First-principles data

When an O atom (bonded to 2 In and 1 Zn; to 3 In and 1 Zn without the defect; 2.98 Å from the defect) at interstitial H (charge +1; as a hydroxyl; nearest metals Ga at 2.5 Å, In at 2.6 Å, In at 2.6 Å, Zn at 2.8 Å and In at 2.9 Å) in a-InGaZnO (In:Ga:Zn = 2:1:1) is calculated with LAK on r²SCAN geometries (remark: such values missed their lab check; a learned potential made the glass; the sign means little, as η is near 1), the oxygen-17 quadrupolar coupling C_Q is 2.32 MHz.
When an O atom (bonded to 1 In, 1 Ga and 2 Zn at 1.87 to 2.32 Å) in a-InGaZnO (In:Ga:Zn = 3:1:2) (defect-free, quenched sample 5) is calculated with LAK on r²SCAN geometries (remark: such values missed their lab check; a learned potential made the glass; the sign means little, as η is near 1), the oxygen-17 quadrupolar coupling C_Q is 2.12 MHz.
We ran LAK on r²SCAN geometries on an O atom (bonded to 2 In and 1 Ga; 2.67 Å from the defect) at interstitial H (charge +1; as a hydroxyl; nearest metals Ga at 2.4 Å, In at 2.4 Å, Ga at 2.6 Å, Ga at 2.6 Å and In at 2.8 Å) in amorphous InGaO_x (In/Ga = 2/1) (remark: such values missed their lab check; a learned potential made the glass; includes a lasting rearrangement of the glass) and found that its oxygen-17 quadrupolar coupling C_Q is 3.74 MHz.
When an O atom (bonded to 1 In, 1 Ga and 2 Zn; 3.85 Å from the defect) at interstitial H (charge -1; as a hydroxyl; nearest metals Zn at 2.4 Å, Zn at 2.4 Å, Zn at 2.6 Å, In at 2.9 Å and In at 3.0 Å) in amorphous In-Ga-Zn oxide (In:Ga:Zn = 2:1:2) is calculated with HSE06 on r²SCAN geometries (remark: such values missed their lab check; a learned potential made the glass; it may ionize in a larger cell; metals trap two of the electrons, and in HSE06 such forms are almost never as stable as charge +1; includes a lasting rearrangement of the glass; the sign means little, as η is near 1), the oxygen-17 quadrupolar coupling C_Q is 1.53 MHz.
We ran DFT (r2SCAN) on an O atom (bonded to 3 In at 2.04 to 2.17 Å) in amorphous In-Ga-Zn oxide (In:Ga:Zn = 10:1:1) (defect-free, quenched sample 4) (remark: such values missed their lab check; a learned potential made the glass) and found that its oxygen-17 quadrupolar coupling C_Q is 5.01 MHz and its asymmetry ηQ of the quadrupole coupling tensor is 0.34.
When an O atom (bonded to 4 In at 2.12 to 2.30 Å) in In₂O₃ (amorphous) (defect-free, quenched sample 1) is calculated with r²SCAN with semicore states (remark: such values missed their lab check; a learned potential made the glass), the oxygen-17 quadrupolar coupling C_Q is 2.08 MHz.
We ran DFT (r2SCAN) on an O atom (of a hydroxyl; neighbours Ga at 1.85 Å (which has 4 O), Zn at 2.04 Å (3 O); H at 0.984 Å; 0.98 Å from the defect) at interstitial H (charge -1; as a hydroxyl; nearest metals Ga at 2.3 Å, Zn at 2.6 Å, Ga at 2.7 Å, Ga at 3.0 Å and In at 3.6 Å) in low-density amorphous InGaZnO₄ (5.24 g/cm³) (remark: such values missed their lab check; a learned potential made the glass; metals trap two of the electrons, and in HSE06 such forms are almost never as stable as charge +1) and found that its oxygen-17 quadrupolar coupling C_Q is 7.23 MHz and its asymmetry ηQ of the quadrupole coupling tensor is 0.47.
We ran DFT (r2SCAN) on an O atom (bonded to 2 In and 1 Zn at 2.01 to 2.10 Å) in amorphous In-Ga-Zn oxide (In:Ga:Zn = 3:2:1) (defect-free, quenched sample 2) (remark: such values missed their lab check; a learned potential made the glass) and found that its oxygen-17 quadrupolar coupling C_Q is 4.12 MHz and its asymmetry ηQ of the quadrupole coupling tensor is 0.05.
We ran HSE06 on r²SCAN geometries on an O atom (bonded to 1 In and 2 Ga; 1.79 Å from the defect) at an O vacancy (charge +2; the missing O was bonded to 1 In and 2 Ga; nearest metals In at 1.8 Å, Ga at 1.9 Å, Ga at 2.2 Å, Ga at 3.5 Å and Zn at 3.7 Å) in a-InGaZnO (In:Ga:Zn = 1:2:1) (remark: such values missed their lab check; a learned potential made the glass; includes a lasting rearrangement of the glass) and found that its oxygen-17 quadrupolar coupling C_Q is 5.74 MHz.
When an O atom (bonded to 1 In and 3 Zn; 2.89 Å from the defect) at an O vacancy holding two H (charge +2; as one H on metal and a hydroxyl; the missing O was bonded to 3 In and 1 Zn; nearest metals In at 2.0 Å, Zn at 2.1 Å, In at 2.3 Å, In at 2.7 Å and Ga at 3.1 Å) in a-InGaZnO (In:Ga:Zn = 4:2:3) is calculated with LAK on r²SCAN geometries (remark: such values missed their lab check; a learned potential made the glass), the oxygen-17 quadrupolar coupling C_Q is 2.15 MHz.
We ran LAK on r²SCAN geometries on an O atom (bonded to 3 Zn; 3.28 Å from the defect) at an O vacancy holding two H (charge 0; as two H on metals; the missing O was bonded to 1 In, 1 Ga and 2 Zn; nearest metals Ga at 1.9 Å, Zn at 2.1 Å, Zn at 2.1 Å, In at 2.4 Å and Zn at 3.3 Å) in a-InGaZnO (In:Ga:Zn = 2:1:3) (remark: such values missed their lab check; a learned potential made the glass) and found that its oxygen-17 quadrupolar coupling C_Q is -1.94 MHz.
We ran DFT (r2SCAN) on an O atom (bonded to 4 In; 3.67 Å from the defect) at interstitial H (charge -1; as a hydroxyl; nearest metals Zn at 2.4 Å, Zn at 2.5 Å, In at 2.5 Å, Zn at 2.5 Å and In at 2.9 Å) in a-InGaZnO (In:Ga:Zn = 5:1:6) (remark: such values missed their lab check; a learned potential made the glass; metals trap two of the electrons, and in HSE06 such forms are almost never as stable as charge +1; includes a lasting rearrangement of the glass) and found that its oxygen-17 quadrupolar coupling C_Q is -1.92 MHz and its asymmetry ηQ of the quadrupole coupling tensor is 0.51.
When an O atom (bonded to 3 Ga; 2.20 Å from the defect) at an O vacancy holding two H (charge +2; as one H on metal and a hydroxyl; the missing O was bonded to 4 Ga; nearest metals Ga at 1.8 Å, Ga at 2.1 Å, Ga at 2.2 Å, Ga at 2.4 Å and Ga at 3.3 Å) in Ga₂O₃ (amorphous) is calculated with HSE06 on r²SCAN geometries (remark: such values missed their lab check; a learned potential made the glass), the oxygen-17 quadrupolar coupling C_Q is 5.05 MHz.
We ran DFT (r2SCAN) on an O atom (bonded to 2 In and 2 Zn; 2.88 Å from the defect) at an O vacancy holding one H (charge +1; as H on metal; the missing O was bonded to 2 In and 1 Zn; nearest metals Zn at 1.8 Å, In at 2.1 Å, Zn at 2.7 Å, In at 2.7 Å and Zn at 2.9 Å) in amorphous InZnO_x (In/Zn = 1/3) (remark: such values missed their lab check; a learned potential made the glass; includes a lasting rearrangement of the glass) and found that its oxygen-17 quadrupolar coupling C_Q is -2.50 MHz and its asymmetry ηQ of the quadrupole coupling tensor is 0.47.
When an O atom (bonded to 4 In at 2.15 to 2.27 Å) in amorphous InZnO_x (In/Zn = 1/1) (defect-free, quenched sample 1) is calculated with LAK on r²SCAN geometries (remark: such values missed their lab check; a learned potential made the glass), the oxygen-17 quadrupolar coupling C_Q is -1.32 MHz.
We ran HSE06 on r²SCAN geometries on an O atom (bonded to 3 In and 1 Ga at 1.85 to 2.34 Å) in a-InGaZnO (In:Ga:Zn = 4:1:1) (defect-free, quenched sample 1) (remark: such values missed their lab check; a learned potential made the glass) and found that its oxygen-17 quadrupolar coupling C_Q is -2.58 MHz.
We ran DFT (r2SCAN) on an O atom (neighbours Zn at 1.87 Å (which has 4 O), Zn at 1.97 Å (4 O), In at 2.03 Å (5 O); 3.18 Å from the defect) at an O vacancy (charge +2; the missing O was bonded to 2 In and 2 Zn; nearest metals In at 2.0 Å, In at 2.2 Å, Zn at 2.7 Å, Zn at 3.2 Å and Zn at 3.7 Å) in a-InGaZnO (In:Ga:Zn = 1:3:2) (remark: such values missed their lab check; a learned potential made the glass) and found that its oxygen-17 quadrupolar coupling C_Q is -3.52 MHz and its asymmetry ηQ of the quadrupole coupling tensor is 0.83.
We ran DFT (r2SCAN) on an O atom (bonded to 2 In, 1 Ga and 1 Zn; 2.86 Å from the defect) at an O vacancy (charge 0; the missing O was bonded to 1 Ga and 2 Zn; nearest metals Ga at 1.5 Å, Zn at 1.6 Å, Zn at 1.7 Å, Zn at 3.2 Å and Ga at 3.3 Å) in a-InGaZnO (In:Ga:Zn = 1:1:2) (remark: such values missed their lab check; a learned potential made the glass) and found that its oxygen-17 quadrupolar coupling C_Q is 3.70 MHz and its asymmetry ηQ of the quadrupole coupling tensor is 0.49.
We ran DFT (r2SCAN) on an O atom (bonded to 1 In and 3 Zn; 3.56 Å from the defect) at interstitial H (charge -1; as a hydroxyl; nearest metals Zn at 2.2 Å, Zn at 2.4 Å, Zn at 2.4 Å, Ga at 2.6 Å and In at 2.9 Å) in amorphous In-Ga-Zn oxide (In:Ga:Zn = 1:1:4) (remark: such values missed their lab check; a learned potential made the glass; it may ionize in a larger cell; metals trap two of the electrons, and in HSE06 such forms are almost never as stable as charge +1) and found that its oxygen-17 quadrupolar coupling C_Q is -2.44 MHz and its asymmetry ηQ of the quadrupole coupling tensor is 0.60.
We ran HSE06 on r²SCAN geometries on an O atom (bonded to 1 Ga and 3 Zn; 3.48 Å from the defect) at an O vacancy (charge 0; the missing O was bonded to 4 Zn; nearest metals Zn at 1.5 Å, Zn at 1.6 Å, Zn at 2.3 Å, Zn at 2.4 Å and Zn at 3.6 Å) in amorphous GaZnO_x (Ga/Zn = 1/5) (remark: such values missed their lab check; a learned potential made the glass) and found that its oxygen-17 quadrupolar coupling C_Q is 3.72 MHz.
We ran DFT (r2SCAN) on an O atom (bonded to 2 In and 1 Zn; 3.98 Å from the defect) at an O vacancy (charge 0; the missing O was bonded to 1 In and 3 Zn; nearest metals In at 1.9 Å, Zn at 2.0 Å, Zn at 2.5 Å, Zn at 2.6 Å and Zn at 3.3 Å) in amorphous InZnO_x (In/Zn = 1/2) (remark: such values missed their lab check; a learned potential made the glass; the structure isn't a minimum in HSE06; includes a lasting rearrangement of the glass) and found that its oxygen-17 quadrupolar coupling C_Q is 5.21 MHz and its asymmetry ηQ of the quadrupole coupling tensor is 0.10.
We ran HSE06 on r²SCAN geometries on an O atom (bonded to 1 In and 2 Ga; 3.46 Å from the defect) at an O vacancy holding one H (charge +1; as H on metal; the missing O was bonded to 4 In; nearest metals In at 2.2 Å, In at 2.3 Å, In at 2.4 Å, In at 2.5 Å and In at 3.7 Å) in amorphous InGaO_x (In/Ga = 1/1) (remark: such values missed their lab check; a learned potential made the glass) and found that its oxygen-17 quadrupolar coupling C_Q is 5.15 MHz.
We ran LAK on r²SCAN geometries on an O atom (bonded to 2 In and 2 Ga at 1.89 to 2.24 Å) in amorphous In-Ga oxide (In:Ga = 1:2) (defect-free, quenched sample 1) (remark: such values missed their lab check; a learned potential made the glass) and found that its oxygen-17 quadrupolar coupling C_Q is 2.94 MHz.
When an O atom (bonded to 2 In, 1 Ga and 1 Zn; 3.07 Å from the defect) at an O vacancy (charge 0; the missing O was bonded to 1 Ga and 2 Zn; nearest metals Ga at 1.6 Å, Zn at 1.7 Å, Zn at 1.7 Å, Zn at 3.0 Å and Zn at 3.2 Å) in amorphous In-Ga-Zn oxide (In:Ga:Zn = 5:1:3) is calculated with DFT (r2SCAN) (remark: such values missed their lab check; a learned potential made the glass), the oxygen-17 quadrupolar coupling C_Q is 3.16 MHz and the asymmetry ηQ of the quadrupole coupling tensor is 0.42.